cubic Laves phase NpOs₂, (100) slab, terminated by a half layer of Os over Np
functional: r2SCAN meta-GGA
isotropic surface stress f (tensile positive): 1.9 N/m

hexagonal Laves phase MgCo₂, (0001) slab, terminated by a half layer of Co over Mg
functional: r2SCAN meta-GGA
isotropic surface stress f (tensile positive): 1.7 N/m

LaCu₂Si₂ in I4/mmm, No. 139, (001) slab, terminated by a half layer of La over Si
functional: r2SCAN meta-GGA
isotropic surface stress f (tensile positive): 0.7 N/m

ZrAu₃ in Pmmn, No. 59, (010) slab, terminated by a half layer of ZrAu over 2 Au
functional: r2SCAN meta-GGA
isotropic surface stress f (tensile positive): 1.0 N/m

LiDySn in P6₃mc, No. 186, (101̄0) slab, terminated by 2 Dy over Li₂Sn₂
functional: r2SCAN meta-GGA
isotropic surface stress f (tensile positive): -0.3 N/m

MgPt₅As in P4/mmm, No. 123, (100) slab, terminated by a half layer of MgPt₂ over Pt₃As
functional: r2SCAN meta-GGA
isotropic surface stress f (tensile positive): 1.7 N/m

CaWO₄ (calcium tungstate) in I4₁/a, No. 88, (101) slab, terminated by CaO over O
functional: r2SCAN meta-GGA
isotropic surface stress f (tensile positive): 0.0 N/m

TiSe3 in P21/m, (100) surface, ending in Se over Ti
functional: r2SCAN+rVV10
isotropic surface stress f (tensile positive): 0.1 N/m

AgTi₃S₆ in P3̄1c, No. 163, (101̄0) slab, terminated by AgTi₂S₄ over Ti₂S₄
functional: r2SCAN meta-GGA
isotropic surface stress f (tensile positive): -0.2 N/m

CrNb₂Se₄ in C2/m, No. 12, (100) slab, terminated by a half layer of Cr over Se
functional: r2SCAN meta-GGA
isotropic surface stress f (tensile positive): 0.1 N/m

hexagonal Sc₃In, (101̄0) slab, terminated by ScIn over 2 Sc
functional: r2SCAN meta-GGA
isotropic surface stress f (tensile positive): 1.1 N/m

B2 YbCd, (111) slab, terminated by a half layer of Cd over Yb
functional: r2SCAN meta-GGA
isotropic surface stress f (tensile positive): 0.5 N/m

antiperovskite Y₃AlC, (110) slab, terminated by a half layer of Y over YAlC
functional: r2SCAN meta-GGA
isotropic surface stress f (tensile positive): 1.3 N/m

HfFe₄Al₈ in I4/mmm, No. 139, (110) slab, terminated by a half layer of Fe over 2 Al
functional: r2SCAN meta-GGA
isotropic surface stress f (tensile positive): 0.9 N/m

HfMnSb₂ in P3̄m1, No. 164, (011̄1) slab, terminated by a half layer of Mn over Sb
functional: r2SCAN meta-GGA
isotropic surface stress f (tensile positive): -0.1 N/m

SrCo₂Ge₂ in I4/mmm, No. 139, (101) slab, terminated by Ge over Co
functional: r2SCAN meta-GGA
isotropic surface stress f (tensile positive): 0.0 N/m

C₉H₁₀CeNO₁₂ in P1̄, No. 2, (100) slab, terminated by H over O (out of HO), H (out of HO) and 2 O
functional: r2SCAN+rVV10
isotropic surface stress f (tensile positive): 0.2 N/m

wurtzite-stannite copper zinc germanium sulfide in Pmn2₁, No. 31, (010) slab, terminated by Cu₂S₂ over ZnGeS₂
functional: r2SCAN meta-GGA
isotropic surface stress f (tensile positive): -0.1 N/m

CaNiSi₂ in Cmcm, No. 63, (110) slab, terminated by Ca over Si
functional: r2SCAN meta-GGA
isotropic surface stress f (tensile positive): 1.1 N/m

β-BaMo₂TeO₉, (001) slab, terminated by Ba over O
functional: r2SCAN meta-GGA
isotropic surface stress f (tensile positive): 0.4 N/m

SrC6 in P63/mmc, (0001) surface, ending in half a plane of Sr over 6 C
functional: r2SCAN meta-GGA
isotropic surface stress f (tensile positive): 1.7 N/m

Cs₂P₃ in Fmmm, No. 69, (110) slab, terminated by Cs over 2 P
functional: r2SCAN+rVV10
isotropic surface stress f (tensile positive): 0.2 N/m

Ti₂NbSi₆ in C222, No. 21, (110) slab, terminated by a half layer of Ti over 2 Si
functional: r2SCAN meta-GGA
isotropic surface stress f (tensile positive): 0.9 N/m

Mo3Al8 in C2/m, (113) surface, ending in Mo over MoAl8
functional: r2SCAN meta-GGA
isotropic surface stress f (tensile positive): 2.1 N/m

BaBi₃ in Pm3̄m, No. 221, (110) slab, terminated by a half layer of Bi over BaBi
functional: r2SCAN+rVV10
isotropic surface stress f (tensile positive): 0.1 N/m

Ge2Te2S in Cmc21, (010) surface, ending in Te over Ge
functional: r2SCAN+rVV10
isotropic surface stress f (tensile positive): 0.2 N/m

EuMoO₄F in P2₁/c, No. 14, (010) slab, terminated by O over O
functional: r2SCAN meta-GGA
isotropic surface stress f (tensile positive): 0.5 N/m

wolframite-type scandium niobate in P2/c, No. 13, (010) slab, terminated by 2 O over Sc
functional: r2SCAN meta-GGA
isotropic surface stress f (tensile positive): 1.3 N/m

beta1-NiZn in P4/mmm, (101) surface, ending in NiZn over NiZn
functional: r2SCAN meta-GGA
isotropic surface stress f (tensile positive): 2.9 N/m

Sr₄Ru₃O₁₀ in Cmce, No. 64, (110) slab, terminated by O (out of RuO) over SrO₂, Ru (out of RuO) and SrO₂
functional: r2SCAN meta-GGA
isotropic surface stress f (tensile positive): 0.4 N/m

2H-CuScO2 in P63/mmc, (21-30) surface, ending in CuO2 over 2 Sc
functional: r2SCAN meta-GGA
isotropic surface stress f (tensile positive): 0.1 N/m

Sr2FeO4 in I4/mmm, (001) surface, ending in O over Sr
functional: r2SCAN meta-GGA
isotropic surface stress f (tensile positive): 1.3 N/m